Crystal	System	Method	Remark	q_Bader of the reacting O atom at the transition state [e]
a-Al2O3 slab with 7.2 surface OH per nm²	reaction C3H7O* + H2 → iPrOH + H* at a full inhibitor layer of isopropanol (bound by iPrOH + OH* → C3H7O* + H2O; 3.6 per nm²), cell footprint 1.11 nm²	r²SCAN+rVV10	one patch of a glass that a learned potential made; the slab has a lower form	-1.31